First-principles data

vanadium(IV) oxide(M1) by r2SCAN+U => calculated bandgap energy 0.54 eV; vs observed: band gap 0.7 eV (300 K)
FeP3N6 [P1, no. 1] by r2SCAN+rVV10 => ΔEf -0.39 eV atom⁻¹
Al(NO3)2F [Cmcm, no. 63] by r2SCAN+rVV10 => net magnetic moment μ 0.00 μ_B/atom
Li3AlF6 [P-3c1] by r2SCAN0 => average volume per atom 9.2 Å³/atom
Sr3P2Se8 [P1, no. 1] by r2SCAN => ΔEf -1.18 eV atom⁻¹
La2MgGeO6 [P2_1/c, no. 14] by r2SCAN => ΔEf -3.13 eV atom⁻¹
Mn4Ir3Ga [I-4m2] by r2SCAN => calculated density 12.93 g/cm³, formation energy with respect to competing phases 72 meV/atom, E_coh 5.02 eV atom⁻¹, Fermi-level density of states 0.38 per eV per atom
ZrC2N4 [P21/c] by r2SCAN+rVV10 => net magnetic moment μ 0.00 μ_B/atom
ScNi2B2C [I4/mmm] by r2SCAN => ΔEf -0.54 eV atom⁻¹
SnSe5 [C2/m, no. 12] by r2SCAN+rVV10 => average volume per atom 25.3 Å³/atom
HgFeVO4 [F-43m, no. 216] by r2SCAN+U => net magnetic moment μ 0.00 μ_B/atom
Fe9Sn [I4/m] by r2SCAN => net magnetic moment μ 2.37 μ_B/atom
BaNi9 [P-3] by r2SCAN => average volume per atom 15.0 Å³/atom
ReN2 [C2/m] by r2SCAN => calculated density 13.10 g/cm³, formation energy with respect to competing phases 109 meV/atom, E_coh 5.65 eV atom⁻¹, Fermi-level density of states 0.19 per eV per atom
Al5BiP4 [Pmm2, no. 25], spin-restricted by r2SCAN+rVV10 => calculated density 3.58 g/cm³, E_coh 4.06 eV atom⁻¹, Fermi-level density of states 0.111 per eV per atom
Mo3CoP4 [Pm, no. 6] by r2SCAN+rVV10 => calculated density 7.05 g/cm³, formation energy with respect to competing phases 150 meV/atom, E_coh 5.18 eV atom⁻¹, Fermi-level density of states 0.60 per eV per atom
KGa2Te6Cl9 [P1, no. 1] by DD-r2SCANH with spin-orbit coupling => calculated bandgap energy 2.97 eV
BaMg2In2N4 [P3m1, no. 156] by r2SCAN => average volume per atom 15.5 Å³/atom
Co5Ni [P-3m1, no. 164], double counting: fixed, bands: r2scan, kelvin: 600 by r2SCAN+DMFT at 600 K with a fixed double counting => magnetic-ion contribution to the states at the poorer edge of the DMFT gap (0 if there is no gap or a wide band sets it) 0.00 %
AlNbMoO7 [P2_1/m, no. 11] by r2SCAN+rVV10 => ΔEf -2.64 eV atom⁻¹
K3Fe2Co4As6 [C2/m, no. 12] by r2SCAN => modulus of rigidity (G) 26 GPa, Young's modulus E 64 GPa
MgTiTe [P3m1, no. 156] by r2SCAN+rVV10 (remark: the magnetic order is undecided) => net magnetic moment μ 0.19 μ_B/atom
HfTa2Sn3 [F222] by r2SCAN => net magnetic moment μ 0.00 μ_B/atom
Co2(CN2)N(100) surface [P-4m2, no. 115] by r2SCAN => specific surface energy 0.92 J m-2